Compound	Case	Method	Remark	E_t − E_V (+1/0, m-ZrO2) [eV]
near-interface H interstitial in the m-ZrO2(001)/a-SiO2 stack	1.5 Å inside a-SiO2 from interface 1, coordinated by 1 O (q = +1) or 1 Si (q = -1)	TASK	one site in one model; one charge is only metastable; includes a wider rearrangement of the stack; the H stays a proton, with its electrons on the stack's own atoms; not converged with the cell's size; its depth differs with its charge; the same calculation in HSE06 missed its lab check	5.46